DFT (PBEsol) gives TaBaN₂ (P4/nmm, #129) a net magnetic moment of 0.0 μB per atom.
DFT (r2SCAN) predicts that Al₂Nb₂ZrHf₃ (Pm, #6) has a lowest thermal expansion in any direction at 300 K by r2SCAN of 2.5 10⁻⁶/K and a highest thermal expansion in any direction at 300 K by r2SCAN of 11.8 10⁻⁶/K.
DFT (r2SCAN) gives CaAs₂O₆ (P-31m, #162) a density of 4.59 g/cm³, an energy above competing phases of -73 meV/atom and a cohesive energy of 4.70 eV/atom.
DFT (r2SCAN) predicts that GaFe₁₂Si₃ (R-3m, #166) has a calculated band gap of 0.0 eV.
DFT (r2SCAN) predicts that Ti₄AlSc₂Ge₂N₁₀ (P-3m1, #164) has a volume of 10 Å³ per atom.
BSE on r²SCAN predicts that ZnN₂O₂F₄ (C2/m, #12) has a linear dichroism of the N K edge of 25.83 Mb and a depth of the N K edge's first peak under the conduction band by the Bethe-Salpeter equation of 6.2 eV.
hybrid DFT (HSE06) gives hexagonal GeSb2Te4 (R-3m) a calculated least direct gap of 0.81 eV.
DFT (r2SCAN) gives Ge₂ON₂ (Amm2, #38) a bulk modulus of 112 GPa.
DFT (r2SCAN) gives RuGe (Pnma) a net magnetic moment of 0.0 μB per atom.
r²SCAN0 predicts that Zr₄Tm₁₀O₂₃ (Amm2, #38) has a static dielectric constant of 10.
hybrid DFT (HSE06) gives V₃Mg₄AgO₁₂ (I-42d, #122) (temperature: 300) a lattice thermal conductivity in HSE06 at 300 K in the best direction of 2.94 W/(m K), a mean lattice thermal conductivity with one isotope of each element at 300 K by the Boltzmann equation in HSE06 of 2.67 W/(m K), a share of the heat-carrying phonons' scattering that is by four-phonon collisions at 300 K by the Boltzmann equation in HSE06 of 7.4 %, a free path beyond which half of the heat is carried at 300 K by the Boltzmann equation in HSE06 of 23.0 nm, a lattice thermal conductivity along a at 300 K by the Boltzmann equation in HSE06 of 2.94 W/(m K) and a lattice thermal conductivity along b at 300 K by the Boltzmann equation in HSE06 of 2.94 W/(m K).
an optimally tuned hybrid with spin-orbit coupling gives SnIn₂CdP₄ (I-4, #82) a calculated band gap of 1.3 eV.